{"compound": "Ru2Ir", "system": "(0001) film, about 13 Å thick ({111} on the underlying cubic axes), with Fe for the outermost Ru", "method": "PW91", "DOS within ~0.2 eV of EF [states/eV per atom]": 1.215, "spin polarisation near the Fermi level [%]": -29.66, "max. atomic spin moment ms [Bohr magnetons]": 2.662}
{"compound": "SrSnP", "system": "(100) film, about 9 Å thick (on the ordered crystal's own axes), with Ga for the outermost Sn", "method": "r2SCAN+rVV10", "DOS within ~0.2 eV of EF [states/eV per atom]": 0.243}
{"compound": "Si2CGe(100)", "space_group": "Pmn21", "system": "8.4-Å-thick slab", "method": "MACE-MPA-0 (machine-learned potential)", "surface energy per unit area [J/m²]": 0.81}
{"compound": "rock salt ZrN", "system": "neutral Zr vacancy defect, supercell of 32 atoms, under nitrogen-rich conditions", "method": "PBEsol+D3(BJ)-ATM", "remark": "doubtful", "ΔEf [eV]": 0.10}
{"compound": "In2SeS", "space_group": "P3m1", "system": "sheet, 3 layers", "method": "PBE", "remark": "doubtful", "ionization energy [eV]": 5.80}
{"compound": "InGaBi2(11-20)", "space_group": "R-3m", "system": "8.5-Å-thick slab", "method": "WC", "surface energy per unit area [J/m²]": 0.48}
{"compound": "B2 HfOs", "method": "MACE-MPA-0 (machine-learned potential)", "formation energy [eV per atom]": -0.71, "measured": "formation enthalpy = -93.4 kJ/mol, or -0.484 eV/atom"}
{"compound": "Pt10Tl2AsP", "space_group": "Pmmm", "system": "neutral P-on-Pt antisite (site 4 of 5), 28-atom cell, from the pure elements", "method": "PBEsol", "ΔEf [eV]": 1.59}
{"compound": "AlN(11-20)", "system": "9.4-Å-thick slab", "method": "HSE03", "ionization energy [eV]": 6.52, "measured": "AlN (P63mc): ionisation energy = 9.5 eV (air-exposed epitaxial film, unchanged after sputter and anneal, synchrotron ARUPS)"}
{"compound": "SnPb3C2Ge2(11-20)", "space_group": "P3m1", "system": "4.1-Å-thick slab", "method": "PBE", "ionization energy [eV]": 4.52}
{"compound": "Co2AgCu(110)", "space_group": "P4mm", "system": "7.6-Å-thick slab", "method": "r²SCAN", "electron work function [eV]": 4.50}
{"compound": "InBAs2", "space_group": "R3m", "system": "(11-20) surface, 7.5 Å film", "method": "LDA", "CBM depth below vacuum [eV]": 4.57}
{"compound": "AgInCuSn", "space_group": "Pmn21", "method": "SevenNet-l3i5 (machine-learned potential)", "isotropic shear modulus μ (Hill approximation) [GPa]": 6.39, "isotropic Young's modulus in the Voigt–Reuss–Hill (VRH) scheme [GPa]": 18.50, "VRH Poisson's ratio": 0.448, "polycrystalline longitudinal sound velocity [km s⁻¹]": 2.904, "transverse wave speed cT in a polycrystalline solid [km s⁻¹]": 0.894, "θD^el [K]": 109.8}
{"compound": "Sc4AlN5(100)", "space_group": "C2/m", "system": "13.6-Å-thick slab", "method": "PBE", "electron work function [eV]": 3.24}
{"compound": "In4ScAlAs5N", "space_group": "P3m1", "method": "PET-MAD-S 1.6 (machine-learned potential)", "bulk modulus B [GPa]": 65}
{"compound": "Hg2InGa3Se8", "space_group": "C2", "method": "r²SCAN", "formation energy [eV per atom]": -0.59}
{"compound": "GaAlS3(100)", "space_group": "C2/m", "system": "7.6-Å-thick slab", "method": "RPBE", "CBM depth below vacuum [eV]": 4.47}
{"compound": "GeSiO4(010)", "space_group": "P21/c", "system": "8.7-Å-thick slab", "method": "PBE+D3", "CBM depth below vacuum [eV]": 5.59}
{"compound": "ZrTiH4", "space_group": "C2/m", "system": "Hf replacing Zr, substituted fraction x = 1/4", "method": "PBEsol", "substitution energy [eV]": 0.14}
{"compound": "Ta3Mn3Sn2", "space_group": "P-6m2", "method": "LAK", "DOS within ~0.4 eV of EF [states/eV per atom]": 0.804, "spin polarisation near the Fermi level [%]": -21.14, "max. atomic spin moment ms [Bohr magnetons]": 3.418}
{"compound": "MgC4H4O4", "space_group": "C2", "system": "neutral O vacancy defect (site 1 of 2), 26 atoms per supercell", "method": "PBEsol", "computed widest band gap in the vicinity of the Fermi level [eV]": 2.378, "computed E_LUMO − E_HOMO [eV]": 2.378}
{"compound": "HfGa2(001)", "space_group": "I41/amd", "system": "12.6-Å-thick slab", "method": "vdW-DF-C09", "remark": "doubtful: it includes the strain energy of another functional's geometry", "surface energy per unit area [J/m²]": 1.66}
{"compound": "RuIr3", "space_group": "Pm-3m", "method": "PBE", "ρ [g/cm³]": 19.66, "average nearest-neighbor distance ⟨dNN⟩ [Å]": 2.725, "a-axis lattice constant [Å]": 3.854, "mean separation ⟨d⟩ between iridium and its 12 closest neighbors [Å]": 2.725, "mean separation ⟨d⟩ between ruthenium and its 12 closest neighbors [Å]": 2.725}
{"compound": "MoN", "space_group": "P63/mmc", "system": "neutral N vacancy, 32-atom cell, N-rich", "method": "PET-MAD-S 1.6 (machine-learned potential)", "ΔEf [eV]": 1.42}